Computed values

When Ta2Re2W3 intermetallic [Cm, #8] is calculated with vdW-DF-cx (remark: doubtful: it includes the strain energy of another functional's geometry), the ΔE_mix vs. C2/m Ta2W5 and C2/m Ta2Re5 is -43.79 meV atom⁻¹.